Calculated properties

amorphous InGaZnO4 of low density (4.75 g/cm³), Ga atom (bonded to 4 O; 3.36 Å from the defect) at an O vacancy (charge 0; the missing O was bonded to 2 In and 1 Ga; nearest metals Ga at 1.6 Å, In at 1.8 Å, In at 2.4 Å, Ga at 3.4 Å and In at 3.6 Å) by HSE06 on r2SCAN geometries (remark: such values missed their lab check; a learned potential made the glass) → nuclear quadrupole coupling constant C_Q of ⁷¹Ga 13.6 MHz